## c-BN, substitutional arsenic impurity at the boron site, charge state +1, 1 unpaired electron, free-carrier scattering neglected, defect concentration 1 × 10²⁰ cm⁻³
PBEsol (partly with r2SCAN force constants) + T-matrix and Boltzmann transport results
remark: the same calculation in r2SCAN missed its lab check on dopants that give free carriers; the defect's scattering is probably a little low; leaves out scattering by the defect's spin or reorientation; from a small supercell, whose images affect the defect strongly
lattice thermal conductivity at 300 K with a boundary scattering length of 20 nm: 54.9 W/mK
lattice thermal conductivity at 300 K with a boundary scattering length of 100 nm: 124 W/mK
lattice thermal conductivity at 300 K with a boundary scattering length of 1000 nm: 200 W/mK

## cubic AlP, substitutional sulfur impurity at the phosphorus site, q = +1, defect density 1×10²⁰ cm⁻³, without phonon-carrier scattering
HSE06 (partly with r2SCAN force constants) + T-matrix and Boltzmann transport results
remark: the same calculation in r2SCAN missed its lab check on dopants that give free carriers
phonon thermal conductivity at 300 K with the defect's mass mismatch but unchanged force constants: 105 W/mK

## 4H-SiC (P63mc), interstitial Li, 4H polytype, charge +1, no free-carrier scattering, 1e20 defects/cm³
HSE06 (partly with r2SCAN force constants) + T-matrix and Boltzmann transport results
remark: the same calculation in r2SCAN missed its lab check on dopants that give free carriers; the defect's scattering is probably a little low
in-plane (⊥ c) lattice thermal conductivity at 300 K: 404 W/mK
lattice thermal conductivity along the c axis at 300 K: 344 W/mK

## ZnInGaO4 (R3m), Au on In's site, ordered model, charge +2, no free-carrier scattering, 1e20 defects/cm³, averaged over directions
r2SCAN + T-matrix and Boltzmann transport results
remark: this method missed its lab check on dopants that give free carriers; the defect's scattering is probably a little low; the change in the bonds probably reaches beyond the atoms calculated; the real, disordered material conducts heat much less well
lattice thermal conductivity at 300 K with a boundary scattering length of 20 nm: 5.05 W/mK
lattice thermal conductivity at 300 K with a boundary scattering length of 100 nm: 8.61 W/mK
lattice thermal conductivity at 300 K with a boundary scattering length of 1000 nm: 14.5 W/mK

## Ge, zirconium on a lattice site, 1×10²⁰ cm⁻³ neutral defects, Zr displaced from the lattice site after relaxation
r2SCAN + T-matrix and Boltzmann transport results
remark: this method missed its lab check
lattice thermal conductivity at 300 K with a boundary scattering length of 20 nm: 5.85 W/mK
lattice thermal conductivity at 300 K with a boundary scattering length of 100 nm: 10.0 W/mK
lattice thermal conductivity at 300 K with a boundary scattering length of 1000 nm: 15.6 W/mK

## AlN, substitutional carbon impurity at the aluminum site, charge state -1, off-center C, free-carrier scattering neglected, defect concentration 1×10²⁰ cm⁻³, directionally averaged
r2SCAN + T-matrix and Boltzmann transport results
remark: this method missed its lab check on dopants that give free carriers
phonon thermal conductivity at 300 K with the defect's mass mismatch but unchanged force constants: 300 W/mK

## C (#227), iron in an interstitial position, q = -2, defect density 1×10²⁰ cm⁻³, without phonon-carrier scattering
HSE06 (partly with r2SCAN force constants) + T-matrix and Boltzmann transport results
remark: the same calculation in r2SCAN missed its lab check on dopants that give free carriers; from a small supercell, whose images affect the defect strongly
lattice thermal conductivity at 300 K with a boundary scattering length of 20 nm: 53.7 W/mK
lattice thermal conductivity at 300 K with a boundary scattering length of 100 nm: 116 W/mK
lattice thermal conductivity at 300 K with a boundary scattering length of 1000 nm: 194 W/mK

## AlAs, substitutional copper impurity at the aluminum site, q = -2, defect density 1×10²⁰ cm⁻³, without phonon-carrier scattering
PBEsol (partly with r2SCAN force constants) + T-matrix and Boltzmann transport results
remark: the same calculation in r2SCAN missed its lab check on dopants that give free carriers
phonon thermal conductivity at 300 K with the defect's mass mismatch but unchanged force constants: 54.6 W/mK

## monoclinic HfO2 (P21/c), interstitial H, charge -1, no free-carrier scattering, 1e20 defects/cm³, averaged over directions
HSE06 (partly with r2SCAN force constants) + T-matrix and Boltzmann transport results
remark: the same calculation in r2SCAN missed its lab check on dopants that give free carriers; the defect's scattering is probably a little low; the host's anharmonic force constants fit less well than usual
lattice thermal conductivity at 300 K with a boundary scattering length of 20 nm: 4.89 W/mK
lattice thermal conductivity at 300 K with a boundary scattering length of 100 nm: 7.33 W/mK
lattice thermal conductivity at 300 K with a boundary scattering length of 1000 nm: 10.1 W/mK

## beta-Si₃N₄, substitutional aluminum impurity at the silicon site, charge state -1, free-carrier scattering neglected, defect concentration 1 × 10²⁰ cm⁻³, directionally averaged
HSE06 (partly with r2SCAN force constants) + T-matrix and Boltzmann transport results
remark: the same calculation in r2SCAN missed its lab check on dopants that give free carriers; the defect's scattering is probably a little low; this method makes the pure crystal's conductivity far too high
lattice thermal conductivity at 300 K with defect scattering from force-constant changes only: 160 W/mK

## diamond cubic Si (Fd-3m), Li on Si's site, charge -1, 2 unpaired electrons, no free-carrier scattering, 1e20 defects/cm³
HSE06 (partly with r2SCAN force constants) + T-matrix and Boltzmann transport results
remark: the same calculation in r2SCAN missed its lab check on dopants that give free carriers; leaves out scattering by the defect's spin or reorientation; rough, as its electronic state depends on the k-points; rough, as an atom is too loosely held to be harmonic
lattice thermal conductivity at 300 K with a boundary scattering length of 20 nm: 12.4 W/mK
lattice thermal conductivity at 300 K with a boundary scattering length of 100 nm: 21.1 W/mK
lattice thermal conductivity at 300 K with a boundary scattering length of 1000 nm: 28.4 W/mK

## InAs, substitutional silicon impurity at the indium site, q = +1, without phonon-carrier scattering
HSE06 (partly with r2SCAN force constants) + T-matrix and Boltzmann transport results
remark: the same calculation in r2SCAN missed its lab check on dopants that give free carriers; the defect's scattering is probably a little low
lattice thermal conductivity κL (300 K, 1e17 defects/cm³): 27.2 W/mK
lattice component of the thermal conductivity at 300 K with 1 × 10¹⁸ defects per cm³: 27.1 W/mK
phonon thermal conductivity at 300 K and a defect density of 1 × 10¹⁹ cm⁻³: 25.9 W/mK
300 K lattice thermal conductivity at a defect density of 1E20 cm-3: 19.4 W/mK
phononic thermal conductivity at 300 K with 1 × 10²¹ defects per cubic centimetre: 9.09 W/mK

## wurtzite ZnO (P63mc), Ta on Zn's site, charge +3, no free-carrier scattering, 1e20 defects/cm³, averaged over directions
HSE06 (partly with r2SCAN force constants) + T-matrix and Boltzmann transport results
remark: the same calculation in r2SCAN missed its lab check on dopants that give free carriers
phonon thermal conductivity at 300 K with the defect's mass mismatch but unchanged force constants: 34.8 W/mK

## zinc blende Ge₀.₅Si₀.₅, substitutional erbium impurity at the silicon site, ordered model, q = -1, Er relaxed off-site, without phonon–carrier scattering, n_def = 1×10²⁰ cm⁻³
r2SCAN + T-matrix and Boltzmann transport results
remark: this method missed its lab check on dopants that give free carriers; the real, disordered material conducts heat much less well; rough, as an atom is too loosely held to be harmonic
lattice thermal conductivity at 300 K with a boundary scattering length of 20 nm: 6.59 W/mK
lattice thermal conductivity at 300 K with a boundary scattering length of 100 nm: 11.4 W/mK
lattice thermal conductivity at 300 K with a boundary scattering length of 1000 nm: 15.3 W/mK

## zinc-blende BP (F-43m), Sn on B's site, charge +1, no free-carrier scattering
r2SCAN + T-matrix and Boltzmann transport results
remark: this method missed its lab check on dopants that give free carriers
lattice thermal conductivity κL (300 K, 1e17 defects/cm³): 465 W/mK
lattice component of the thermal conductivity at 300 K with 1 × 10¹⁸ defects per cm³: 425 W/mK
phonon thermal conductivity at 300 K and a defect density of 1 × 10¹⁹ cm⁻³: 311 W/mK
300 K lattice thermal conductivity at a defect density of 1E20 cm-3: 136 W/mK
phononic thermal conductivity at 300 K with 1 × 10²¹ defects per cubic centimetre: 39.0 W/mK

## alpha-Ga₂O₃ (#167), substitutional iron impurity at the gallium site, neutral charge state, spin moment 5 μB, defect density 1×10²⁰ cm⁻³, orientationally averaged
r2SCAN + T-matrix and Boltzmann transport results
remark: this method missed its lab check; leaves out scattering by the defect's spin or reorientation
lattice thermal conductivity at 300 K with a boundary scattering length of 20 nm: 5.97 W/mK
lattice thermal conductivity at 300 K with a boundary scattering length of 100 nm: 9.29 W/mK
lattice thermal conductivity at 300 K with a boundary scattering length of 1000 nm: 13.7 W/mK

## cubic BAs, substitutional titanium impurity at the boron site, 1 × 10²⁰ cm⁻³ neutral defects, each with 1 unpaired electron and Ti off the site, effectively an interstitial with an adjacent vacancy
PBEsol (partly with r2SCAN force constants) + T-matrix and Boltzmann transport results
remark: the same calculation in r2SCAN missed its lab check; leaves out scattering by the defect's spin or reorientation; rough, as its electronic state depends on the k-points; sensitive to a small gap between the defect's levels
lattice thermal conductivity at 300 K with a boundary scattering length of 20 nm: 13.1 W/mK
lattice thermal conductivity at 300 K with a boundary scattering length of 100 nm: 23.8 W/mK
lattice thermal conductivity at 300 K with a boundary scattering length of 1000 nm: 34.4 W/mK

## wurtzite BeO (#186), substitutional phosphorus impurity at the oxygen site, neutral defect, S = 1/2, directionally averaged
HSE06 (partly with r2SCAN force constants) + T-matrix and Boltzmann transport results
remark: the same calculation in r2SCAN missed its lab check; leaves out scattering by the defect's spin or reorientation; the change in the bonds probably reaches beyond the atoms calculated; from a small supercell, whose images affect the defect strongly
lattice thermal conductivity κL (300 K, 1e17 defects/cm³): 382 W/mK
lattice component of the thermal conductivity at 300 K with 1 × 10¹⁸ defects per cm³: 374 W/mK
phonon thermal conductivity at 300 K and a defect density of 1 × 10¹⁹ cm⁻³: 315 W/mK
300 K lattice thermal conductivity at a defect density of 1E20 cm-3: 149 W/mK
phononic thermal conductivity at 300 K with 1 × 10²¹ defects per cubic centimetre: 42.2 W/mK

## GaSb, substitutional silicon impurity at the antimony site, q = -1, defect density 1×10²⁰ cm⁻³, without phonon-carrier scattering
HSE06 (partly with r2SCAN force constants) + T-matrix and Boltzmann transport results
remark: the same calculation in r2SCAN missed its lab check on dopants that give free carriers
phonon thermal conductivity at 300 K with the defect's mass mismatch but unchanged force constants: 31.2 W/mK

## bixbyite In₂O₃, substitutional magnesium impurity at the indium site, In(C2) site, q = +1, without phonon-carrier scattering, n_def = 1e20 cm⁻³
PBEsol (partly with r2SCAN force constants) + T-matrix and Boltzmann transport results
remark: the same calculation in r2SCAN missed its lab check on dopants that give free carriers
phonon thermal conductivity at 300 K with the defect's mass mismatch but unchanged force constants: 12.3 W/mK

## InP, substitutional bismuth impurity at the phosphorus site, neutral point defects, number density 1·10²⁰ cm⁻³
r2SCAN + T-matrix and Boltzmann transport results
remark: this method missed its lab check
phonon thermal conductivity at 300 K with the defect's mass mismatch but unchanged force constants: 23.3 W/mK
lattice thermal conductivity at 300 K with defect scattering from force-constant changes only: 35.7 W/mK

## GaAs, substitutional tungsten impurity at the gallium site, charge state +1, 2 unpaired electrons, free-carrier scattering neglected
HSE06 (partly with r2SCAN force constants) + T-matrix and Boltzmann transport results
remark: the same calculation in r2SCAN missed its lab check on dopants that give free carriers; the defect's scattering is probably a little low; leaves out scattering by the defect's spin or reorientation
lattice thermal conductivity κL (300 K, 1e17 defects/cm³): 46.1 W/mK
lattice component of the thermal conductivity at 300 K with 1 × 10¹⁸ defects per cm³: 45.6 W/mK
phonon thermal conductivity at 300 K and a defect density of 1 × 10¹⁹ cm⁻³: 41.6 W/mK
300 K lattice thermal conductivity at a defect density of 1E20 cm-3: 26.6 W/mK
phononic thermal conductivity at 300 K with 1 × 10²¹ defects per cubic centimetre: 10.5 W/mK

## MgO, substitutional arsenic impurity at the magnesium site, q = +1, defect density 1×10²⁰ cm⁻³, without phonon-carrier scattering
r2SCAN + T-matrix and Boltzmann transport results
remark: this method missed its lab check on dopants that give free carriers; the defect's scattering is probably a little low
lattice thermal conductivity at 300 K with defect scattering from force-constant changes only: 47.4 W/mK

## rutile GeO₂ (#136), substitutional tin impurity at the germanium site, neutral point defects, number density 1·10²⁰ cm⁻³
HSE06 (partly with r2SCAN force constants) + T-matrix and Boltzmann transport results
remark: the same calculation in r2SCAN missed its lab check
in-plane (⊥ c) lattice thermal conductivity at 300 K: 37.8 W/mK
lattice thermal conductivity along the c axis at 300 K: 61.8 W/mK